{"compound": "nickel disilicide (NiSi₂)", "space_group": "Fm3̄m", "system": "randomly placed Al atoms on Si sites, concentration 18% on the silicon sublattice, 12.1 per 100 sites overall", "method": "GGA-PBEsol", "root mean square deviation (RMSD) of atomic positions from the lattice sites [Å]": 0.05, "maximum principal strain relative to the perfect crystal at equal volume, in any cell, ±2 percentage points [%]": 0.3}
{"compound": "copper dialuminide (CuAl₂)", "space_group": "I4/mcm", "system": "randomly placed interstitial B atoms, 6.2 defects per 100 lattice sites", "method": "GGA-PBEsol", "remark": "the interstitials may not be on their most stable site", "root mean square deviation (RMSD) of atomic positions from the lattice sites [Å]": 0.24, "maximum principal strain relative to the perfect crystal at equal volume, in any cell, ±2 percentage points [%]": 2.5, "mean number of aluminum neighbours around an interstitial": 4.9, "mean number of copper neighbours around an interstitial": 2.7}
{"compound": "elemental tantalum (Ta)", "space_group": "Im3̄m", "system": "randomly placed Ag atoms on Ta sites, 12.0 defects per 100 lattice sites", "method": "GGA-PBEsol", "root mean square deviation (RMSD) of atomic positions from the lattice sites [Å]": 0.06, "maximum principal strain relative to the perfect crystal at equal volume, in any cell, ±2 percentage points [%]": 0.7}
{"compound": "AlSc", "space_group": "Pm3̄m", "system": "antisite disorder, Bragg–Williams order parameter 0.75, with 1 for perfect order and 0 for complete disorder, initialized ferromagnetically", "method": "GGA-PBEsol", "remark": "relaxed without spin", "root mean square deviation (RMSD) of atomic positions from the lattice sites [Å]": 0.25, "maximum principal strain relative to the perfect crystal at equal volume, in any cell, ±2 percentage points [%]": 2.4}
{"compound": "scandium trialuminide (Al₃Sc)", "space_group": "Pm3̄m", "system": "randomly placed Cu atoms on Al sites, concentration 4% on the aluminum sublattice, 2.9 per 100 sites overall", "method": "GGA-PBEsol", "root mean square deviation (RMSD) of atomic positions from the lattice sites [Å]": 0.04, "maximum principal strain relative to the perfect crystal at equal volume, in any cell, ±2 percentage points [%]": 0.2}